* C DB backed by three Si atoms near the interface of SiO$_{2}$ with the polar faces of 4H-SiC, interface model 4, 0.8 Å into the 4H-SiC from interface 2, the C face, (000-1), of 4H-SiC against SiO2, total charge 0, reaction: C• + H2 → C-H + H: r2SCAN+rVV10 (remark: one path at one site in one model; the products have a lower arrangement; the same calculation in HSE06 missed its lab check) energy of the final state relative to the neutral dangling bond alone and H2 in the gas 0.44 eV